Computed values

| compound | space group | system | method | remark | result |
|---|---|---|---|---|---|
| Bi4Sb2Se3Te6 | Cm | sheet, 1 layer | PBE+D3(BJ) | doubtful | electron affinity (EA) 4.4 eV |
| hexagonal MnZnO2 | P-6m2, #187 | - | PBEsol | not the ground state | electronic density of states near the Fermi level (within about 0.2 eV) 0.162 states/eV per atom; ⟨vF⟩ 3.674 10⁵ m/s; electron spin polarization in an energy window around EF 78.22 %; largest on-site spin moment 4.268 Bohr magnetons |
| ZnGeN2 | R3m | C substituting for N (next to 3 Ge and 1 Zn), 1 in 14 | PBE+D3 | doubtful: it includes the strain energy of another functional's geometry | energy of substitution 1.6 eV |
| LaYNb2O8 | C2 | neutral La interstitial, 24-atom cell, from the pure elements | MACE-MPA-0 (machine-learned potential) | - | formation enthalpy 2.6 eV |